{"formula": "Ni8CrV", "sg": "P4/m", "case": "+2.4% biaxial strain in the (001) plane", "xc": "DFT-r2SCAN", "remark": "without LO-TO splitting", "highest zone-center phonon [cm⁻¹]": 273}
{"formula": "GaTeH", "sg": "P-1", "xc": "rVV10", "remark": "without LO-TO splitting", "highest zone-center phonon [cm⁻¹]": 4246}